First-principles data

At the MACE-MPA-0 (machine-learned potential) level, the (001) surface of Ir8Rh2Co in C2/m (5.8 Å film) shows a surface energy of 2.86 J/m2.
At the r2SCAN+SOC level, the C40 TaSi2(11-20) surface (7.9 Å thick film) (remark: doubtful: it includes the strain energy of another functional's geometry) shows a surface energy of 2.33 J/m2.
At the DFT (PBEsol) level, the IrIn5(100) surface in I4/mcm (3.5 Å thick film) shows a surface energy of 0.79 J/m2.
At the HSE12 level, the In2CoNiSb2(11-20) surface in R3m (6.5 Å thick film) (remark: doubtful: it includes the strain energy of another functional's geometry) shows a surface energy of 0.93 J/m2.
According to r2SCAN-L, the Mg2ScZn(110) surface in P4mm (17.8 Å thick film) (remark: doubtful: it includes the strain energy of another functional's geometry) has a surface energy of 0.92 J/m2.
At the DFT (LDA) level, the AgInSn3(001) surface in C2/m (11.6 Å thick film) (remark: doubtful: it includes the strain energy of another functional's geometry) shows a surface energy of 0.49 J/m2.
According to DFT (r2SCAN), the Ti4MoBi(010) surface in C2/m (5.1 Å thick film) has a surface energy of 1.90 J/m2.
At the hybrid DFT (HSE06) level, the CaHfIr(100) surface in P4/nmm (4.5 Å thick film) (remark: doubtful: it includes the strain energy of another functional's geometry) shows a surface energy of 1.03 J/m2.
According to r2SCAN+rVV10, the MoCoGe(001) surface in Pnma (6.9 Å thick film) has a surface energy of 2.71 J/m2.
According to hybrid DFT (HSE06), the (110) surface of TiNb in I4/mmm (4.9 Å film) (remark: doubtful: it includes the strain energy of another functional's geometry) has a surface energy of 1.96 J/m2.
According to hybrid DFT (HSE06), the HfCuGe2(101) surface in P4/nmm (6.9 Å thick film) (remark: doubtful: it includes the strain energy of another functional's geometry) has a surface energy of 1.76 J/m2.
According to MACE-MPA-0 (machine-learned potential), the ZrMn2P2(100) surface in I4/mmm (7.6 Å thick film) has a surface energy of 1.77 J/m2.
At the DFT (LDA) level, the ScPdIn2(001) surface in Cmcm (14.5 Å thick film) (remark: doubtful: it includes the strain energy of another functional's geometry) shows a surface energy of 1.56 J/m2.
At the PET-OMat-S (machine-learned potential) level, the (100) surface of MnRu3 in Pmmn (8.3 Å film) shows a surface energy of 2.29 J/m2.
According to hybrid DFT (HSE06), the Ti6CuGa2(10-10) surface in P-62m (18.8 Å thick film) (remark: doubtful: it includes the strain energy of another functional's geometry) has a surface energy of 2.23 J/m2.
At the HSE12s level, the Nb2Si(101) surface in I4/mcm (5.9 Å thick film) (remark: doubtful: it includes the strain energy of another functional's geometry) shows a surface energy of 2.65 J/m2.
According to DFT (PBEsol), the Y3Rh2Au3(10-10) surface in P-62m (6.2 Å thick film) has a surface energy of 1.66 J/m2.
At the PET-OMat-S (machine-learned potential) level, the (10-11) surface of V4C3 in R-3m (10.0 Å film) shows a surface energy of 3.27 J/m2.
At the DFT (r2SCAN) level, the (100) surface of Zr4NiGe in I422 (13.0 Å film) shows a surface energy of 2.11 J/m2.
According to DFT (PBEsol), the MgCoGe(100) surface in P4/nmm (13.4 Å thick film) has a surface energy of 1.52 J/m2.
According to DFT (PBEsol), the V4WIr5(101) surface in P4/mmm (10.8 Å thick film) (remark: doubtful: the cells may differ in a second way, such as a distortion that only some of them made, so their differences needn't come from the stated change) has a surface energy of 3.20 J/m2.
According to DFT (PBEsol), the LuVO3 perovskite(001) surface (5.1 Å thick film) has a surface energy of 1.58 J/m2.
At the DFT (r2SCAN) level, the BaPd2GeAs(100) surface in I4/mmm (8.8 Å thick film) shows a surface energy of 0.96 J/m2.
At the vdW-DF3-opt2 level, the Ta5Ni8(10-11) surface in R-3m (4.1 Å thick film) (remark: doubtful: it includes the strain energy of another functional's geometry) shows a surface energy of 2.67 J/m2.